* MgSn3O4 (I4mm): r²SCAN+rVV10 theoretical band gap 1.56 eV